Calculated properties

Cs$_2$AgAuTiS$_4$ (C222), at 1 GPa
functional: hybrid DFT (HSE06)
theoretical band gap: 2.1 eV

ScAgS$_2$ (P$\bar{3}$m1), at the lattice parameters of ScAgSe$_2$
functional: PBE0
theoretical band gap: 3.1 eV

KAg$_3$SnSe$_4$ (P$\bar{4}$3m)
functional: evGW@r²SCAN
theoretical band gap: 2.4 eV

Li2GaScO4 (I-4), on the lattice of Li2GaAlO4
functional: hybrid DFT (HSE06)
theoretical band gap: 6.3 eV

BeCd$_3$S$_4$ (I$\bar{4}$2m)
functional: hybrid DFT (HSE06)
theoretical band gap: 2.7 eV

cubic spinel trigermanium tetranitride, +2% [001] uniaxial strain
functional: rMS-RPBEl
theoretical band gap: 2.1 eV

La$_2$ZnHfO$_6$ (R$\bar{3}$)
functional: RS-DDH
theoretical band gap: 6.4 eV

Ga$_2$AlN$_2$P (Imm2), ε$_{biax}$ = +2.4% in the (001) plane, all other strains zero
functional: r²SCAN0
theoretical band gap: 1.9 eV